| compound | space group | case | functional | remark | result |
|---|---|---|---|---|---|
| SrBeC2N4 | No. 62 | - | r2SCAN+rVV10 | - | shear modulus 16 GPa; Young's modulus 45 GPa |
| PtNiFe2 | No. 123 | - | DFT-r2SCAN | - | density 12.06 g/cm³; energy above competing phases -13 meV/atom; cohesive energy 5.15 eV/atom; states at Fermi level 0.63 per eV per atom |
| PHF4 | No. 42 | - | r2SCAN+rVV10 | - | net moment 0.00 μB/atom |
| GaHg2AgSCl3 | No. 12 | - | a learned potential, on a structure that the potential relaxed and DFT didn't | - | volume by a learned potential, on a structure that it relaxed and DFT didn't 27.56 Å³ per atom; formation energy by a learned potential, on a structure that it relaxed and DFT didn't -0.670 eV per atom; energy above rivals by a learned potential, on a structure that it relaxed and DFT didn't 105 meV per atom |
| Sn2GaBr5(112) | No. 140 | - | r2SCAN+rVV10 | - | surface energy 0.23 J/m2 |
| TaFe6Ge6 | P6/mmm | - | DFT-r2SCAN | - | density 8.95 g/cm³; energy above competing phases 29 meV/atom; cohesive energy 4.63 eV/atom; states at Fermi level 0.49 per eV per atom |
| BiAgCa2Te4 | No. 65 | pair: Ag Ca | a learned potential, in random cells that it relaxed and DFT didn't | - | ordering energy by a learned potential, in cells that it relaxed and DFT didn't 49 meV per atom |
| Ru4Ag3Te8Cl3 | No. 31 | - | DFT-r2SCAN | - | density 7.60 g/cm³; energy above competing phases 47 meV/atom; cohesive energy 3.53 eV/atom |
| Al6Ga6PdNd4 | No. 229 | - | DFT-r2SCAN | - | energy of formation -0.61 eV/atom |
| AlInNa2Te4 | No. 82 | - | r2SCAN+rVV10 | - | energy of formation -0.76 eV/atom |
| PtGeTe | No. 198 | - | Boltzmann transport at a constant relaxation time (r2SCAN's bands fitted to HSE06's, with spin-orbit coupling) | - | complexity factor with 10²¹ holes per cm³ at 600 K 9.3 |
| W3Mg2O8 | No. 186 | - | DFT-r2SCAN | - | density 8.42 g/cm³; energy above competing phases 25 meV/atom; cohesive energy 6.28 eV/atom |
| ZnBe2Se3 | R3m | - | r2SCAN+rVV10 | - | density 4.71 g/cm³; energy above competing phases 39 meV/atom; cohesive energy 3.79 eV/atom |
| MnNiTl2O6(10-14) | No. 146 | - | r2SCAN+U | may be polar | surface energy 1.17 J/m2 |
| Mg4B6O13 | No. 217 | - | DFT-r2SCAN | - | volume 9.1 Å³/atom |
| BiYO2Se | No. 63 | - | DFT-r2SCAN | - | bulk modulus 86 GPa |